DFT results

Sb1 Sn5 [Cm, #8] by PET-OMAD-S (machine-learned potential) (remark: without LO-TO splitting) => highest optical phonon frequency at Γ 131 1/cm
Co1 Li1 Na1 O2 [P2₁/c, #14] by r2SCAN => maximum local spin moment 2.520 Bohr magnetons